Simulation summary

At the r²SCAN+rVV10 level, PdHfSe2 in P2_1/c shows an electron effective mass m* of 1.10 m_0.

According to DFT (r2SCAN), Zr6AgBi in Fmmm has a D(EF) of 0.98 per eV per atom.

According to DFT (r2SCAN), YMoN3 in C2/c has an incompressibility of 60 GPa.

At the DFT (r2SCAN) level, Y2Cu4Zn3Al in P-4m2 shows a 450 nm reflectance of 40 %, a 550 nm reflectance of 69 %, a 633 nm reflectance of 77 % and a 650 nm reflectance of 78 %.

At the DFT (r2SCAN) level, TiRhP in P-62m shows a bare conduction-electron plasma energy Ep of 1.84 eV, a smallest principal value of unscreened ħω_p of 1.68 eV, an energy of the lowest plasmon mode of 21.84 eV, a solar absorptance of an opaque sample of 45 %, a luminous transmittance of a 10 nm thick film of 23 % and a spectral extent of optical hyperbolicity of 0.00 eV.

At the DFT (r2SCAN) level, Ag9ZnIn2 in P4/mmm shows an In quadrupolar coupling constant CQ (absolute value) of 2.26 MHz and an In NQR frequency ν_NQR (highest line) of 0.377 MHz.

According to hybrid DFT (HSE06), Li4CoO4 in P-1 has a maximum absolute site-projected moment within Co spheres of 3.07 Bohr magnetons and a maximum absolute site-projected moment within O spheres of 0.39 Bohr magnetons.

According to DFT (r2SCAN), SrYGa2 in P4/mmm has a real part of the dielectric constant at a wavelength of 633 nm of -2.9 and an imaginary part of the relative permittivity at 633 nm of 25.

According to DFT (r2SCAN), Ba2NiAuN in P4/mmm has a luminous transmittance of a 10 nm thick film of 58 %, a spectral extent of optical hyperbolicity of 0.00 eV and a mean imaginary part of the interband dielectric function from 800 to 2500 nm of 17.

At the hybrid DFT (HSE06) level, Fr2NaBi in P6_3/mmc shows a theoretical electronic band gap of 0.28 eV.

According to DFT (r2SCAN), RuIr5 in Cmmm has a ρλ product along the least favorable axis of 5.50 ×10⁻¹⁶ Ω m².

According to DFT (r2SCAN), LaPd3Au2 in P6/mmm has a total DOS at the Fermi energy calculated with SOC of 0.35 per eV per atom.

At the DFT (r2SCAN) level, CuAu5 in C2/m shows a D(EF) of 0.27 per eV per atom.

At the DFT (r2SCAN) level, TiCu2 in I4/mmm shows a net spin moment of 0.00 Bohr magnetons per atom.

According to r²SCAN+U, Fe4OF7 in Cm has an avg. Bader charge (Fe) of 1.70 e, an avg. Bader charge (O) of -1.21 e and an avg. Bader charge (F) of -0.80 e.

At the DFT (r2SCAN) level, RbK2NpO5 in Immm shows an avg. Bader charge (Rb) of 0.87 e, an avg. Bader charge (K) of 0.85 e, an avg. Bader charge (Np) of 2.88 e and an avg. Bader charge (O) of -1.09 e.